Relaxed structures from a DFT study of these cases:
- C on Ga's site with added H near the interface of Si3N4 on the polar faces of GaN
- C on Ga's site near the interface of Si3N4 on the polar faces of GaN

They can include metastable forms and reference structures, such as a clean host or a free molecule. Learned potentials proposed many of the starting structures, and made any amorphous part.

A periodic cell (CGa74H22N146Si50, charge -2), relaxed in r2SCAN:
293
Lattice="11.4786 0 0 -0.4415 11.4701 0 -0.2932 -0.2245 23.9293" pbc="T T T"
H 7.193 10.316 0.011
N 10.154 1.224 0.437
N 0.025 6.617 0.542
N 9.175 4.394 0.681
N 1.679 0.424 0.815
N 6.981 1.959 0.772
N 3.83 2.707 0.842
N 0.756 3.556 0.833
N 6.124 4.972 0.763
N 3.052 5.764 0.832
N 2.16 8.848 0.808
N 10.528 9.626 0.758
N 4.294 11.087 0.785
N 8.29 7.345 0.908
N 5.249 8.068 0.868
N 7.401 10.401 0.994
Ga 8.722 2.49 1.252
Ga 10.122 7.831 1.333
Ga 9.219 10.961 1.301
Ga 0.397 1.667 1.354
Ga 5.685 3.162 1.411
Ga 10.941 4.861 1.416
Ga 4.74 6.253 1.409
Ga 1.783 7.019 1.351
Ga 0.832 10.174 1.368
Ga 6.518 0.275 1.452
Ga 3.358 0.894 1.456
Ga 2.577 4.083 1.465
Ga 7.837 5.551 1.454
Ga 6.982 8.607 1.534
Ga 3.907 9.329 1.48
N 0.343 1.733 3.316
N 8.778 2.495 3.251
N 10.955 4.815 3.321
N 1.689 7.077 3.32
N 10.092 7.832 3.282
N 0.803 10.114 3.332
N 9.204 10.93 3.268
N 6.515 0.196 3.389
N 3.46 0.942 3.395
N 5.641 3.25 3.36
N 2.559 3.997 3.396
N 7.858 5.533 3.36
N 4.801 6.308 3.367
N 6.981 8.605 3.429
N 3.901 9.357 3.389
Ga 1.666 0.443 3.98
Ga 10.076 1.23 3.976
Ga 6.998 1.99 3.972
Ga 3.887 2.728 4.033
Ga 0.793 3.498 3.997
Ga 9.197 4.256 3.977
Ga 6.085 5.021 4.02
Ga 3.014 5.799 3.992
Ga -0.055 6.585 3.988
Ga 8.327 7.323 3.989
Ga 2.113 8.85 4
Ga 10.515 9.635 3.952
Ga 7.436 10.418 3.987
Ga 5.214 8.074 4.054
Ga 4.328 11.147 4.054
N 1.67 0.458 5.931
N 10.073 1.222 5.921
N 6.99 1.981 5.926
N 0.799 3.497 5.936
N 9.2 4.259 5.908
N 6.091 5.021 5.946
N 3.011 5.796 5.939
N -0.061 6.553 5.908
N 8.304 7.323 5.904
N 2.125 8.863 5.928
N 10.503 9.63 5.893
N 7.424 10.407 5.919
N 3.885 2.739 5.972
N 5.207 8.085 5.975
N 4.325 11.149 5.986
Ga 10.079 7.822 6.525
Ga 6.542 0.199 6.605
Ga 3.43 0.958 6.617
Ga 0.354 1.725 6.623
Ga 8.749 2.485 6.597
Ga 5.657 3.239 6.607
Ga 2.557 4.021 6.617
Ga 10.966 4.775 6.588
Ga 7.866 5.536 6.558
Ga 4.77 6.292 6.618
Ga 1.698 7.082 6.594
Ga 6.989 8.617 6.57
Ga 3.877 9.358 6.622
Ga 0.801 10.138 6.571
Ga 9.184 10.909 6.568
N 10.073 7.792 8.416
N 8.741 2.48 8.537
N 5.646 3.232 8.546
N 10.974 4.763 8.509
N 7.862 5.528 8.465
N 1.715 7.101 8.51
N 6.982 8.636 8.486
N 0.793 10.134 8.499
N 9.17 10.91 8.502
N 6.526 0.195 8.553
N 3.426 0.963 8.557
N 0.352 1.723 8.579
N 2.553 4.025 8.566
N 4.779 6.284 8.552
N 3.874 9.352 8.553
Ga 10.465 9.557 9.041
Ga 9.199 4.297 9.135
Ga 8.322 7.329 9.143
Ga 1.664 0.421 9.227
Ga 10.059 1.195 9.215
Ga 6.978 1.975 9.199
Ga 3.871 2.752 9.217
Ga 6.13 5.018 9.181
Ga 2.988 5.818 9.236
Ga -0.066 6.588 9.177
Ga 5.241 8.08 9.157
Ga 2.089 8.867 9.233
Ga 7.427 10.39 9.2
Ga 4.299 11.137 9.176
Ga 0.801 3.515 9.269
N 10.781 9.442 10.842
N 0.101 6.492 10.994
N 8.199 7.331 10.962
N 9.203 4.336 11.053
N 6.151 4.959 11.123
N 5.246 8.056 11.086
N 4.259 11.107 11.117
N 1.71 0.444 11.173
N 10.016 1.236 11.153
N 6.979 1.964 11.169
N 3.88 2.763 11.171
N 3.046 5.819 11.176
N 2.184 8.862 11.205
N 7.369 10.422 11.16
N 0.817 3.48 11.258
Ga 6.438 0.171 11.729
Ga 8.767 2.594 11.71
Ga 10.965 4.911 11.653
Ga 7.914 5.676 11.708
Ga 4.836 6.252 11.706
Ga 7.058 8.569 11.693
Ga 3.96 9.271 11.732
Ga 3.445 0.979 11.812
Ga 0.331 1.675 11.838
Ga 5.651 3.225 11.756
Ga 1.635 7.086 11.817
Ga 2.577 4.077 11.911
C 10.529 9.919 11.995
Ga 0.959 10.137 11.962
Ga 8.967 11.066 12.049
H 3.595 1.053 13.41
H 0.231 1.482 13.387
N 6.076 0.052 13.59
N 8.927 2.979 13.582
N 10.819 5.244 13.603
N 8.123 5.832 13.636
N 5.062 6.083 13.618
N 7.026 8.324 13.614
N 10.06 7.958 13.715
N 2.953 4.286 13.815
N 1.433 7.238 13.782
N 4.156 8.631 13.789
N 5.561 3.129 13.887
N 8.963 0.066 14.036
H 0.024 4.6 14.009
H 6.541 3.385 14.069
Si 9.176 4.624 14.08
Si 8.513 7.499 14.097
H 2.7 10.594 14.145
Si -0.234 6.941 14.231
Si 5.59 7.577 14.205
H 4.414 9.556 14.16
N 1.947 9.905 14.227
H 0.447 2.668 14.439
Si 4.563 4.652 14.361
H 9.282 10.994 14.487
Si 5.606 1.379 14.628
Si 2.536 8.257 14.564
Si 6.92 11.207 14.676
Si 8.805 1.764 14.764
N 0.567 3.375 15.173
Si 2.182 3.906 15.274
N 7.224 1.415 15.36
Si 0.928 10.584 15.385
N 1.535 0.788 15.566
N 10.705 10.614 15.721
N 9.22 4.337 15.756
N 4.645 0.451 15.945
N 10.093 1.839 15.948
N 3.378 2.735 15.87
N 5.728 7.627 15.937
N 8.48 7.868 15.882
N -0.352 6.791 16.043
N 6.569 10.175 15.963
N 4.714 4.831 16.107
Si 10.626 3.467 16.177
Si -0.11 0.798 16.303
Si 3.031 1.184 16.324
N 2.854 7.969 16.262
H 9.075 5.133 16.362
N 1.963 5.236 16.427
Si 7.064 8.581 16.45
Si 9.821 7.574 16.886
Si 4.546 3.345 17.001
Si 4.436 7.901 16.956
N 1.294 9.99 17.001
Si 5.265 10.852 16.953
H 6.418 2.052 17.083
Si 3.458 5.394 17.221
Si 0.508 5.757 17.158
Si -0.367 10.183 17.359
N 11.083 4.197 17.631
N 4.263 9.558 17.577
N 5.696 2.355 17.747
Si 2.537 9.117 17.658
H 6.819 6.038 17.846
N -0.154 0.311 18.032
N 2.593 1.351 17.965
N 10.296 8.9 17.98
N 9.41 6.43 18.103
N 6.864 0.115 18.203
N 3.506 3.999 18.224
N 4.111 6.668 18.151
N 7.084 8.762 18.176
H 2.035 0.613 18.366
H 8.761 2.125 18.63
N 0.624 6.731 18.624
Si 7.939 5.984 18.796
Si 7.375 10.348 18.902
Si 2.675 2.734 18.957
N 9.634 2.195 19.148
Si 10.065 3.877 19.054
Si 5.924 1.265 19.169
N 8.354 4.415 19.342
Si 10.354 0.676 19.443
Si 10.574 6.501 19.381
N 2.136 8.816 19.39
N 8.979 10.659 19.537
Si 6.508 8.114 19.736
Si 10.11 9.277 19.672
Si 4.291 6.256 19.86
N 4.978 -0.074 19.969
N 1.293 3.014 19.977
Si 1.615 7.242 19.98
N 3.804 2.296 20.15
N 10.924 4.964 20.091
N 5.439 4.884 20.196
N 2.578 5.838 20.309
N 7.505 6.847 20.257
N 9.912 7.751 20.347
N 4.907 7.908 20.314
N 6.638 9.744 20.338
N 6.403 2.46 20.389
Si 7.117 4.029 20.444
N 2.144 0.3 20.527
Si 1.118 4.638 20.624
N -0.022 9.872 20.623
Si 1.725 10.043 20.612
Si 3.775 0.732 20.808
Si 4.902 3.351 20.776
Si 4.786 9.723 20.825
Si 1.131 1.583 21.064
H -0.377 10.694 21.128
N 10.99 0.922 21.151
Si 8.696 7.354 21.481
H 0.174 8.218 21.55
N 0.714 7.354 21.596
N 3.143 9.864 21.704
Si 7.264 10.084 21.93
N 8.362 0.276 22.153
N 7.363 4.291 22.181
N 0.769 4.815 22.331
N 8.208 8.733 22.327
N 4.516 3.627 22.428
N 9.543 6.01 22.371
N 5.534 10.143 22.422
H 7.565 0.809 22.524
N 4.079 0.932 22.483
Si 9.801 1.249 22.51
N 1.675 2.291 22.543
N 10.118 3.023 22.52
H 5.496 6.111 22.568
Si -0.167 6.222 22.662
Si 8.966 4.382 22.842
Si 5.785 4.713 22.949
Si 0.377 3.339 23.047
Si 4.052 10.823 22.973
Si 3.425 2.397 23.055
H 1.929 8.62 23.716
H 10.158 9.384 23.667
H 7.942 7.27 23.827
H 4.987 7.893 23.777

A periodic cell (CGa74H22N146Si50, charge -2), relaxed in r2SCAN:
293
Lattice="11.4786 0 0 -0.4415 11.4701 0 -0.2932 -0.2245 23.9293" pbc="T T T"
H 7.204 10.315 0.013
N 10.155 1.227 0.438
N 0.027 6.62 0.542
N 9.177 4.396 0.681
N 1.682 0.425 0.82
N 6.983 1.96 0.782
N 3.832 2.708 0.841
N 0.759 3.559 0.832
N 6.125 4.973 0.764
N 3.055 5.765 0.842
N 2.163 8.849 0.812
N 10.53 9.628 0.764
N 4.295 11.088 0.783
N 8.293 7.346 0.912
N 5.251 8.069 0.874
N 7.404 10.402 0.999
Ga 8.727 2.491 1.25
Ga 10.125 7.831 1.334
Ga 9.222 10.965 1.302
Ga 0.399 1.67 1.351
Ga 5.685 3.164 1.411
Ga 10.943 4.862 1.414
Ga 4.743 6.253 1.412
Ga 1.784 7.02 1.351
Ga 0.835 10.176 1.369
Ga 6.518 0.273 1.451
Ga 3.363 0.896 1.454
Ga 2.578 4.081 1.466
Ga 7.838 5.551 1.453
Ga 6.984 8.609 1.536
Ga 3.91 9.332 1.483
N 0.349 1.732 3.317
N 8.783 2.494 3.255
N 10.958 4.812 3.323
N 1.693 7.078 3.323
N 10.096 7.831 3.287
N 0.808 10.114 3.336
N 9.208 10.93 3.275
N 6.517 0.193 3.393
N 3.465 0.94 3.397
N 5.643 3.249 3.365
N 2.563 3.994 3.401
N 7.861 5.532 3.363
N 4.805 6.309 3.375
N 6.984 8.604 3.434
N 3.904 9.357 3.396
Ga 1.672 0.444 3.982
Ga 10.084 1.232 3.978
Ga 7.002 1.987 3.97
Ga 3.89 2.725 4.038
Ga 0.797 3.494 4.001
Ga 9.201 4.255 3.978
Ga 6.089 5.019 4.022
Ga 3.016 5.797 3.992
Ga -0.05 6.582 3.986
Ga 8.329 7.322 3.988
Ga 2.116 8.85 4.005
Ga 10.522 9.636 3.954
Ga 7.439 10.416 3.99
Ga 5.217 8.076 4.059
Ga 4.331 11.148 4.062
N 1.679 0.456 5.936
N 10.086 1.223 5.926
N 6.996 1.975 5.929
N 0.805 3.488 5.944
N 9.202 4.259 5.915
N 3.013 5.794 5.943
N -0.053 6.546 5.908
N 8.306 7.321 5.909
N 2.128 8.862 5.936
N 10.514 9.628 5.899
N 7.429 10.401 5.926
N 3.889 2.732 5.981
N 6.096 5.018 5.954
N 5.211 8.087 5.986
N 4.328 11.148 5.998
Ga 10.088 7.817 6.508
Ga 6.547 0.195 6.612
Ga 3.431 0.954 6.639
Ga 0.369 1.715 6.642
Ga 8.756 2.48 6.596
Ga 5.661 3.232 6.606
Ga 2.562 4.016 6.62
Ga 10.973 4.767 6.589
Ga 7.87 5.533 6.559
Ga 4.771 6.291 6.615
Ga 1.703 7.082 6.6
Ga 6.994 8.615 6.575
Ga 3.875 9.358 6.635
Ga 0.813 10.143 6.584
Ga 9.191 10.911 6.564
N 10.082 7.778 8.4
N 8.75 2.477 8.536
N 5.654 3.225 8.548
N 10.981 4.75 8.511
N 7.863 5.536 8.483
N 1.717 7.103 8.518
N 6.994 8.621 8.51
N 0.806 10.145 8.517
N 9.183 10.913 8.492
N 6.539 0.183 8.563
N 3.431 0.955 8.585
N 0.378 1.704 8.605
N 2.561 4.018 8.568
N 4.779 6.284 8.55
N 3.869 9.349 8.567
Ga 10.482 9.554 9.018
Ga 9.206 4.285 9.136
Ga 8.341 7.33 9.082
Ga 10.074 1.192 9.22
Ga 6.988 1.968 9.203
Ga 3.879 2.746 9.228
Ga 6.12 5.011 9.168
Ga 2.988 5.813 9.232
Ga -0.055 6.575 9.172
Ga 5.228 8.081 9.155
Ga 7.457 10.39 9.211
Ga 4.31 11.13 9.194
Ga 1.683 0.403 9.312
Ga 0.812 3.501 9.275
Ga 2.075 8.869 9.28
N 10.652 9.326 10.798
N 0.048 6.49 10.998
N 8.286 7.338 10.989
N 10.041 1.242 11.149
N 9.198 4.33 11.054
N 6.156 4.988 11.11
N 5.284 8.048 11.085
N 4.289 11.095 11.131
N 6.991 1.965 11.168
N 3.906 2.774 11.18
N 3.034 5.816 11.165
N 2.181 8.857 11.23
N 7.427 10.415 11.168
N 1.76 0.423 11.29
N 0.83 3.47 11.262
H 9.229 7.564 11.337
Ga 6.479 0.159 11.734
Ga 8.781 2.574 11.719
Ga 10.975 4.88 11.662
Ga 7.888 5.605 11.739
Ga 4.811 6.255 11.716
Ga 7.035 8.61 11.727
Ga 3.511 0.986 11.844
Ga 5.675 3.234 11.778
Ga 1.608 7.077 11.815
Ga 3.961 9.262 11.769
Ga 0.351 1.667 11.867
Ga 2.585 4.075 11.92
C 10.633 9.909 11.915
Ga 9.052 11.056 12.079
Ga 1.064 10.108 12.265
H 0.183 1.493 13.409
H 3.885 1.182 13.47
N 6.098 0.005 13.571
N 8.918 2.972 13.582
N 10.799 5.221 13.597
N 8.098 5.808 13.636
N 5.041 6.095 13.614
N 7.008 8.297 13.609
N 10.017 7.903 13.662
N 2.954 4.272 13.81
N 1.418 7.168 13.762
N 4.112 8.647 13.776
N 5.571 3.156 13.857
H 0.003 4.583 14.018
N 8.965 0.072 14.061
H 6.544 3.388 14.091
Si 9.166 4.607 14.086
Si 8.484 7.477 14.123
H 4.305 9.589 14.149
N 1.792 9.865 14.13
Si -0.249 6.921 14.211
Si 5.543 7.597 14.206
Si 4.562 4.651 14.355
H 0.436 2.67 14.45
Si 2.443 8.309 14.529
H 9.282 11.013 14.537
Si 5.51 1.338 14.551
Si 6.915 11.226 14.687
Si 8.774 1.766 14.777
N 0.556 3.387 15.173
N 7.173 1.425 15.328
Si 2.177 3.902 15.273
Si 0.944 10.594 15.328
N 1.515 0.812 15.546
N 10.7 10.633 15.71
N 9.207 4.342 15.76
N 4.627 0.437 15.936
N 3.375 2.729 15.863
N 5.709 7.637 15.93
N 8.466 7.867 15.882
N 10.075 1.849 15.955
N -0.366 6.796 16.025
N 6.565 10.177 15.961
N 4.714 4.825 16.098
Si 10.616 3.47 16.181
N 2.824 8.005 16.232
Si -0.117 0.805 16.289
Si 3.016 1.172 16.307
H 9.064 5.142 16.362
N 1.962 5.24 16.419
Si 7.047 8.587 16.451
Si 9.819 7.586 16.884
Si 4.401 7.913 16.933
Si 5.25 10.855 16.94
H 6.393 2.029 17.05
Si 4.544 3.335 16.99
N 1.307 10.04 16.98
Si 0.505 5.767 17.145
Si 3.458 5.389 17.211
Si -0.356 10.199 17.332
N 11.077 4.21 17.628
Si 2.526 9.143 17.636
N 4.259 9.559 17.579
N 5.695 2.348 17.735
H 6.813 6.046 17.846
N -0.154 0.32 18.026
N 2.59 1.352 17.956
N 10.311 8.912 17.965
N 9.404 6.441 18.097
N 4.093 6.675 18.132
N 6.861 0.115 18.195
N 3.508 3.997 18.216
N 7.086 8.762 18.173
H 2.019 0.62 18.349
H 8.761 2.135 18.627
N 0.618 6.737 18.612
Si 7.935 5.994 18.794
Si 2.67 2.734 18.947
Si 7.373 10.351 18.895
N 9.632 2.204 19.15
Si 10.064 3.885 19.053
Si 5.928 1.268 19.157
N 8.353 4.425 19.339
Si 10.355 0.681 19.431
Si 10.571 6.509 19.373
N 2.124 8.828 19.376
N 8.977 10.663 19.53
Si 6.503 8.119 19.729
Si 10.114 9.288 19.657
Si 4.283 6.266 19.843
N 4.979 -0.065 19.967
N 1.288 3.021 19.971
Si 1.611 7.253 19.964
N 10.922 4.974 20.09
N 3.792 2.306 20.154
N 5.433 4.894 20.19
N 2.571 5.846 20.298
N 7.501 6.854 20.257
N 9.909 7.762 20.337
N 4.901 7.913 20.302
N 6.637 9.748 20.333
N 6.396 2.469 20.38
Si 7.113 4.036 20.437
N 2.143 0.307 20.526
Si 1.118 4.646 20.616
N -0.025 9.879 20.621
Si 1.721 10.051 20.602
Si 3.774 0.74 20.803
Si 4.896 3.36 20.768
Si 4.784 9.731 20.815
N 10.988 0.929 21.147
Si 1.129 1.59 21.058
H -0.382 10.698 21.128
Si 8.696 7.365 21.474
H 0.17 8.225 21.542
N 0.71 7.36 21.588
N 3.141 9.868 21.698
Si 7.263 10.088 21.924
N 8.361 0.281 22.152
N 7.363 4.294 22.178
N 0.77 4.821 22.327
N 8.207 8.74 22.328
N 4.517 3.632 22.426
N 9.543 6.018 22.371
N 5.533 10.146 22.418
H 7.563 0.816 22.517
N 4.079 0.935 22.482
Si 9.802 1.254 22.501
N 1.675 2.295 22.541
N 10.119 3.028 22.521
H 5.5 6.116 22.572
Si -0.167 6.228 22.654
Si 8.967 4.389 22.837
Si 5.786 4.716 22.946
Si 3.425 2.401 23.05
Si 0.379 3.344 23.043
Si 4.051 10.824 22.966
H 1.932 8.623 23.719
H 10.16 9.386 23.672
H 7.946 7.271 23.83
H 4.988 7.893 23.783

A periodic cell (CGa74H21N146Si50, charge -2, net moment 1 μB), relaxed in HSE06:
292
Lattice="11.4786 0 0 -0.4415 11.4701 0 -0.2932 -0.2245 23.9293" pbc="T T T"
H 7.218 10.308 0.014
N 10.16 1.225 0.439
N 0.027 6.619 0.536
N 9.18 4.395 0.677
N 1.685 0.422 0.843
N 6.989 1.956 0.799
N 3.836 2.706 0.838
N 0.762 3.556 0.829
N 6.129 4.97 0.76
N 2.164 8.848 0.821
N 10.534 9.627 0.775
N 4.3 11.083 0.777
N 3.055 5.762 0.861
N 8.299 7.346 0.913
N 5.256 8.067 0.88
N 7.41 10.398 0.999
Ga 8.732 2.488 1.252
Ga 10.129 7.829 1.34
Ga 9.226 10.962 1.31
Ga 0.403 1.67 1.356
Ga 5.688 3.162 1.411
Ga 10.948 4.86 1.408
Ga 7.842 5.55 1.449
Ga 4.748 6.25 1.413
Ga 1.783 7.017 1.355
Ga 0.838 10.173 1.384
Ga 6.523 0.266 1.453
Ga 3.37 0.893 1.456
Ga 2.581 4.075 1.468
Ga 6.99 8.606 1.541
Ga 3.913 9.329 1.486
N 0.351 1.725 3.324
N 8.789 2.486 3.258
N 10.963 4.807 3.319
N 1.695 7.073 3.329
N 10.101 7.826 3.293
N 9.213 10.924 3.283
N 6.522 0.185 3.395
N 3.47 0.933 3.401
N 5.647 3.242 3.365
N 2.567 3.985 3.402
N 7.867 5.526 3.359
N 4.81 6.302 3.374
N 6.99 8.6 3.437
N 3.907 9.352 3.399
N 0.811 10.108 3.35
Ga 1.677 0.438 3.988
Ga 10.088 1.224 3.988
Ga 7.006 1.981 3.97
Ga 3.895 2.718 4.04
Ga 0.801 3.489 4.002
Ga 9.206 4.248 3.975
Ga 6.094 5.013 4.02
Ga 3.022 5.79 3.989
Ga -0.047 6.574 3.99
Ga 8.334 7.314 3.99
Ga 2.121 8.843 4.011
Ga 10.524 9.628 3.965
Ga 7.444 10.411 3.995
Ga 5.222 8.068 4.058
Ga 4.337 11.142 4.065
N 1.682 0.441 5.949
N 10.09 1.208 5.939
N 7.001 1.967 5.931
N 0.81 3.476 5.945
N 9.209 4.245 5.909
N 6.1 5.008 5.948
N 3.021 5.782 5.939
N -0.051 6.537 5.912
N 8.312 7.311 5.907
N 2.134 8.853 5.943
N 10.519 9.616 5.914
N 7.438 10.397 5.931
N 3.894 2.721 5.983
N 5.217 8.076 5.981
N 4.335 11.139 6.001
Ga 10.086 7.801 6.522
Ga 6.554 0.187 6.617
Ga 3.437 0.944 6.641
Ga 0.373 1.707 6.647
Ga 8.759 2.472 6.6
Ga 5.667 3.226 6.609
Ga 2.568 4.008 6.62
Ga 10.976 4.755 6.587
Ga 7.874 5.521 6.556
Ga 4.78 6.28 6.618
Ga 1.711 7.067 6.594
Ga 6.998 8.607 6.576
Ga 3.889 9.347 6.632
Ga 0.818 10.127 6.591
Ga 9.195 10.897 6.579
N 10.084 7.772 8.416
N 8.757 2.457 8.542
N 5.657 3.215 8.549
N 10.985 4.736 8.507
N 7.871 5.51 8.463
N 1.729 7.085 8.509
N 6.993 8.628 8.492
N 0.811 10.117 8.546
N 9.201 10.881 8.523
N 6.545 0.175 8.569
N 3.429 0.94 8.589
N 0.379 1.692 8.615
N 2.565 4.006 8.568
N 4.792 6.272 8.551
N 3.884 9.339 8.563
Ga 10.504 9.529 8.996
Ga 9.207 4.28 9.134
Ga 8.323 7.31 9.141
Ga 10.076 1.18 9.227
Ga 6.988 1.962 9.206
Ga 3.884 2.737 9.228
Ga 6.138 5.003 9.184
Ga 3.003 5.799 9.233
Ga -0.05 6.556 9.164
Ga 5.252 8.066 9.166
Ga 7.45 10.372 9.219
Ga 4.314 11.12 9.195
Ga 1.685 0.395 9.31
Ga 0.816 3.499 9.279
Ga 2.116 8.839 9.255
N 10.462 9.377 10.867
N 9.205 4.327 11.049
N 0.107 6.477 10.978
N 8.174 7.316 10.954
N 6.151 4.946 11.122
N 5.238 8.055 11.091
N 4.27 11.088 11.133
N 10.035 1.233 11.167
N 6.986 1.953 11.171
N 3.89 2.75 11.177
N 3.058 5.802 11.166
N 2.153 8.848 11.214
N 7.413 10.415 11.187
N 1.728 0.398 11.293
N 0.828 3.471 11.265
Ga 6.454 0.154 11.735
Ga 8.767 2.593 11.714
Ga 10.963 4.905 11.654
Ga 7.909 5.664 11.71
Ga 4.841 6.245 11.71
Ga 7.051 8.558 11.702
Ga 5.66 3.217 11.773
Ga 1.643 7.046 11.82
Ga 3.944 9.255 11.761
Ga 3.492 0.975 11.859
Ga 0.345 1.682 11.87
Ga 2.591 4.069 11.917
C 10.576 9.896 11.963
Ga 8.978 11.111 12.087
Ga 1.093 10.115 12.229
H 0.189 1.484 13.417
H 3.769 1.138 13.459
N 6.101 0.051 13.583
N 8.916 2.982 13.579
N 10.798 5.235 13.593
N 8.108 5.826 13.632
N 5.048 6.097 13.618
N 7.003 8.32 13.616
N 10.037 7.951 13.706
N 2.958 4.281 13.812
N 1.42 7.162 13.761
N 4.092 8.657 13.773
N 5.567 3.141 13.883
N 8.978 0.069 14.043
H 0.002 4.601 14.013
H 6.541 3.388 14.087
Si 9.165 4.625 14.076
Si 8.49 7.491 14.101
H 4.29 9.594 14.148
N 1.723 9.857 14.089
Si -0.251 6.931 14.213
Si 5.544 7.606 14.198
Si 4.561 4.658 14.362
H 0.448 2.68 14.458
Si 2.429 8.313 14.518
H 9.291 11.021 14.542
Si 5.569 1.369 14.598
Si 6.921 11.225 14.684
Si 8.795 1.782 14.774
N 0.565 3.4 15.173
N 7.212 1.42 15.35
Si 2.183 3.92 15.276
Si 0.93 10.605 15.319
N 1.525 0.817 15.548
N 9.21 4.343 15.749
N 10.694 10.659 15.706
N 4.646 0.469 15.938
N 10.093 1.861 15.945
N 3.374 2.747 15.867
N 5.699 7.65 15.924
N 8.461 7.864 15.879
N -0.368 6.791 16.026
N 6.572 10.187 15.964
N 4.707 4.835 16.105
Si 10.621 3.485 16.172
N 2.818 8.026 16.223
Si -0.102 0.821 16.294
Si 3.025 1.188 16.306
H 9.06 5.138 16.353
N 1.959 5.25 16.426
Si 7.045 8.588 16.44
Si 9.815 7.586 16.873
Si 4.396 7.93 16.925
Si 5.259 10.869 16.942
Si 4.538 3.347 16.996
N 1.297 10.042 16.96
H 6.395 2.04 17.066
Si 0.497 5.77 17.147
Si 3.453 5.4 17.215
Si -0.363 10.208 17.324
N 11.073 4.22 17.625
Si 2.52 9.153 17.623
N 4.25 9.577 17.562
N 5.687 2.357 17.738
H 6.812 6.06 17.849
N -0.149 0.328 18.025
N 2.593 1.364 17.952
N 10.308 8.916 17.953
N 9.408 6.445 18.096
N 4.083 6.694 18.127
N 6.85 0.126 18.197
N 3.51 4.011 18.226
N 7.078 8.773 18.167
H 2.025 0.631 18.346
N 0.616 6.745 18.608
H 8.755 2.148 18.659
Si 7.939 6.004 18.792
Si 7.368 10.36 18.887
Si 2.678 2.74 18.951
Si 10.065 3.898 19.048
N 9.643 2.216 19.146
Si 5.912 1.281 19.16
N 8.354 4.435 19.34
Si 10.36 0.69 19.43
Si 10.572 6.519 19.372
N 2.123 8.837 19.362
N 8.977 10.673 19.516
Si 10.113 9.296 19.642
Si 6.504 8.126 19.721
Si 4.28 6.277 19.836
N 4.982 -0.061 19.967
N 1.299 3.032 19.974
Si 1.607 7.26 19.953
N 3.805 2.3 20.147
N 10.927 4.983 20.086
N 5.431 4.905 20.198
N 2.57 5.859 20.293
N 7.501 6.861 20.253
N 9.905 7.774 20.331
N 4.902 7.924 20.292
N 6.639 9.754 20.327
N 6.397 2.485 20.374
Si 7.109 4.054 20.435
N 2.143 0.315 20.517
Si 1.121 4.659 20.613
N -0.022 9.887 20.601
Si 1.722 10.058 20.587
Si 3.774 0.734 20.806
Si 4.899 3.364 20.767
Si 4.788 9.74 20.807
N 10.994 0.934 21.146
Si 1.134 1.6 21.053
H -0.378 10.703 21.111
Si 8.694 7.371 21.468
H 0.153 8.219 21.514
N 0.7 7.36 21.57
N 3.145 9.885 21.68
Si 7.266 10.089 21.918
N 8.372 0.277 22.156
N 7.365 4.3 22.175
N 0.77 4.824 22.323
N 8.202 8.739 22.325
N 4.519 3.629 22.424
N 9.541 6.021 22.364
N 5.536 10.149 22.409
H 7.573 0.814 22.508
N 4.076 0.935 22.482
Si 9.81 1.253 22.506
N 1.678 2.299 22.538
N 10.123 3.028 22.524
H 5.494 6.112 22.571
Si -0.171 6.227 22.644
Si 8.97 4.39 22.835
Si 5.788 4.713 22.942
Si 3.427 2.401 23.047
Si 0.38 3.346 23.04
Si 4.055 10.826 22.959
H 1.927 8.626 23.731
H 10.168 9.386 23.686
H 7.957 7.276 23.834
H 4.995 7.891 23.792
